At the PBE+U level, LiV6O15F (Amm2) shows a formation energy of -2.2 eV atom⁻¹.